Simulation summary

Formula	Symmetry	Method	Remark	Result
Ga₃AuPd₄La₂	No. 115	r²SCAN	-	elastic tensor component C11 113 GPa; elastic tensor component C12 89.5 GPa; elastic tensor component C13 111 GPa; elastic tensor component C33 123 GPa; elastic tensor component C44 21.9 GPa; elastic tensor component C66 6.3 GPa
Tl2MgCr3F12	R-3m	r2SCAN+U	-	formation energy per atom -2.90 eV/atom
Cd₃CsBr₇	No. 12	r2SCAN+rVV10	-	theoretical minimum direct energy gap 2.42 eV
NpIn₂Cl₈	No. 12	r2SCAN+rVV10	-	local magnetic moment on Np 2.83 μB
CoTlF₅	No. 15	r2SCAN+U	-	theoretical E_g 1.23 eV
PbLiFrS₂	No. 12	r2SCAN+rVV10	-	energy above the convex hull 7 meV atom⁻¹; ρ_calc 5.34 g/cm³; formation energy with SOC -1.064 eV/atom
TaNb5Ru4	C2/m	r²SCAN	metallic, and in good metals electrons carry most of the heat	B/G 2.84; longitudinal speed of sound 5.70 km/s; transverse sound velocity 2.79 km/s; mean sound speed 3.14 km/s; Debye temperature 370 K; minimum lattice thermal conductivity 0.99 W m⁻¹ K⁻¹
SrBa₃S	No. 221	r2SCAN+rVV10	-	bulk modulus K 18 GPa